First-principles data

We ran r2SCAN+rVV10 on rhombohedral GeN₄Sn₂ (R3m, no. 160) and found that its hole mass (harmonic mean over directions) is 0.761 m_e.
We ran vdW-DF-cx on Hf2Sn2Se3S5 (Cm) (remark: doubtful) and found that its mean electron effective mass is 0.50 electron masses.
We ran r2SCAN meta-GGA on Rb2PtC2 (P-3m1) and found that its calculated widest gap near the Fermi level is 1.166 eV and its calculated gap between filled and empty levels is 1.166 eV.
When a neutral Li interstitial in Sn3Si (P-4m2) (32-atom cell, Sn-rich) is calculated with PBE+D3(BJ) (remark: doubtful: it includes the strain energy of another functional's geometry), the formation energy is -0.52 eV.